## MgTeMoO6 (P21212), +3% equibiaxial strain in (001), other strain components zero
r2SCAN+rVV10 results
mean nearest-neighbour distance: 1.853 Å
shortest Mo nearest-neighbour distance: 1.711 Å
longest Mo–neighbour distance in the first coordination sphere: 1.882 Å

## Ga3B5N5P3 (P3m1), constrained to the Al3B5N5P3 lattice
r2SCAN+D3(BJ) results
mean nearest-neighbour distance: 1.858 Å
avg. 1NN shell distance (Ga site): 2.363 Å

## Co4AgRu5 (P4/mmm), +2% uniaxial strain along [100], other dimensions held
DFT-PBEsol results
mean nearest-neighbour distance: 2.533 Å
shortest Ag nearest-neighbour distance: 2.593 Å
longest Ag–neighbour distance in the first coordination sphere: 2.891 Å

## Sn3PbO8 (Pm), +2% biaxial strain in the (001) plane, other dimensions held
DFT-r2SCAN results
mean nearest-neighbour distance: 2.125 Å
shortest Sn nearest-neighbour distance: 2.084 Å
longest Sn–neighbour distance in the first coordination sphere: 2.365 Å

## LiTaSe2 (P63/mmc), constrained to the LiTaS2 lattice
DFT-PBEsol results
mean nearest-neighbour distance: 2.477 Å
⟨d⟩ from the Se site to its 6 NNs: 2.498 Å

## TlInCdGeTe4 (I222), constrained to the TlInCdGeSe4 lattice
DFT-r2SCAN results
mean nearest-neighbour distance: 2.816 Å
⟨d⟩ from the Te site to its 2 NNs: 2.703 Å

## In4CaBi2 (C2/m), constrained to the Li4CaBi2 lattice
DFT-PBEsol results
mean nearest-neighbour distance: 2.958 Å
avg. 1NN shell distance (In site): 3.109 Å

## La3YLu2O9 (P3m1), -3% equibiaxial strain in (10-10), other strain components zero
DFT-r2SCAN results
mean nearest-neighbour distance: 2.277 Å
shortest Lu nearest-neighbour distance: 2.150 Å
longest Lu–neighbour distance in the first coordination sphere: 2.200 Å

## Ga6AlN3Sb4 (Imm2), constrained to the Ga6AlN3As4 lattice
DFT-r2SCAN results
mean nearest-neighbour distance: 2.188 Å
⟨d⟩ from the Sb site to its 4 NNs: 2.459 Å

## Ti2Co3NiSiGe3 (P1), +2% [100] uniaxial strain, lateral dimensions fixed
DFT-r2SCAN results
mean nearest-neighbour distance: 2.350 Å
shortest Ti nearest-neighbour distance: 2.788 Å
longest Ti–neighbour distance in the first coordination sphere: 3.243 Å

## Ba2Ru2AsPF2 (Imma), +3% shear strain between [100] and [001]
DFT-r2SCAN results
mean nearest-neighbour distance: 2.476 Å
shortest As nearest-neighbour distance: 2.439 Å
longest As–neighbour distance in the first coordination sphere: 2.451 Å

## HfSe (P63/mmc), on the lattice of TiSe
DFT-PBEsol results
mean nearest-neighbour distance: 2.572 Å
⟨d⟩ from the Hf site to its 6 NNs: 2.572 Å

## Ta5Pd2 (I4/mmm), +3.6% [100] uniaxial strain, lateral dimensions fixed
DFT-r2SCAN results
mean nearest-neighbour distance: 2.806 Å
shortest Ta nearest-neighbour distance: 2.748 Å
longest Ta–neighbour distance in the first coordination sphere: 3.404 Å

## AgYF4 (P4/mmm), constrained to the AgSbF4 lattice
DFT-HSE06 results
mean nearest-neighbour distance: 2.353 Å
⟨d⟩ from the Y site to its 8 NNs: 2.305 Å

## RbFeF6 (R-3), constrained to the KFeF6 lattice
DFT-PBEsol results
mean nearest-neighbour distance: 1.902 Å
⟨d⟩ from the Rb site to its 12 NNs: 2.899 Å

## Cu3AuPd6 (C2), constrained to the Cu3AuAg6 lattice
DFT-r2SCAN results
mean nearest-neighbour distance: 2.760 Å
⟨d⟩ from the Pd site to its 12 NNs: 2.813 Å

## MgY2 (I4/mmm), constrained to the MgLa2 lattice
DFT-r2SCAN results
mean nearest-neighbour distance: 3.415 Å
⟨d⟩ from the Y site to its 14 NNs: 3.760 Å

## GaAlPAs (P3m1), +3% equibiaxial strain in (0001), other strain components zero
DFT-PBEsol results
mean nearest-neighbour distance: 2.428 Å
shortest Al nearest-neighbour distance: 2.441 Å
longest Al–neighbour distance in the first coordination sphere: 2.494 Å

## Ga5Sb3N5As3 (Pm), on the lattice of Ga5Al3N5As3
DFT-PBEsol results
mean nearest-neighbour distance: 2.082 Å
avg. 1NN shell distance (Sb site): 2.294 Å

## LuInO3 (R3c), constrained to the LuBiO3 lattice
DFT-HSE06 results
mean nearest-neighbour distance: 2.261 Å
⟨d⟩ from the In site to its 6 NNs: 2.339 Å

## NpSi3 (P4/mmm), +2.4% biaxial strain in the (001) plane, other dimensions held
DFT-PBEsol results
mean nearest-neighbour distance: 2.826 Å
shortest Np nearest-neighbour distance: 2.826 Å
longest Np–neighbour distance in the first coordination sphere: 2.878 Å

## Ba4AsS3 (Pm-3m), +3.6% equibiaxial strain in (111), other strain components zero
DFT-r2SCAN results
mean nearest-neighbour distance: 3.321 Å
shortest Ba nearest-neighbour distance: 3.321 Å
longest Ba–neighbour distance in the first coordination sphere: 3.321 Å

## W2GeSn3 (Cm), sheared by +4.5% between the [010] and [001] axes
DFT-r2SCAN results
mean nearest-neighbour distance: 2.751 Å
shortest Ge nearest-neighbour distance: 2.680 Å
longest Ge–neighbour distance in the first coordination sphere: 3.040 Å

## Cd2HgZnS4 (Pm), +3% equibiaxial strain in (001), other strain components zero
DFT-r2SCAN results
mean nearest-neighbour distance: 2.493 Å
shortest Hg nearest-neighbour distance: 2.583 Å
longest Hg–neighbour distance in the first coordination sphere: 2.617 Å